{"formula": "BiPd₆Zr", "sg": "No. 123", "case": "Bi-site Cd (CdBi), 1 in every 4 substituted", "xc": "r2SCAN+SOC", "D(E) averaged from about 0.4 eV below to about 0.4 eV above EF [states/eV per atom]": 0.309}
{"formula": "C15 Cr₂Nb", "case": "Cr-site Ga (GaCr), 1 in every 16 substituted", "xc": "BLYP", "D(E) averaged from about 0.4 eV below to about 0.4 eV above EF [states/eV per atom]": 1.043}
{"formula": "HfOZr₃", "sg": "No. 166", "case": "O-site S (SO), 1 in every 7 substituted", "xc": "r²SCAN", "D(E) averaged from about 0.4 eV below to about 0.4 eV above EF [states/eV per atom]": 0.723}
{"formula": "AgLaMg₂", "sg": "No. 216", "case": "La-site Sr (SrLa), 1 in every 8 substituted", "xc": "LDA", "D(E) averaged from about 0.4 eV below to about 0.4 eV above EF [states/eV per atom]": 0.643}